According to HSEsol, the (100) surface plane of ZnPt$_{2}$Sc (I-4m2) (7.6 Å thick) has a calculated band-gap energy of 0.00 eV.

According to SCAN, Cs substituting for K (next to 6 Bi and 8 K) in K5AuBi2 (R-3m) (1 in 20) (remark: doubtful: it includes the strain energy of another functional's geometry) has a substitutional energy of 0.00 eV.